Calculated properties

Crystal  Theory  Remark  298 K reaction enthalpy [kJ/mol]  Reaction entropy at 298 K and 1 bar [J/(mol K)]
the gas-phase reaction GeCl3(OiPr) → GeHCl3 + Me2CO  PBE0-D3(BJ)  not checked against measurements  87.0  176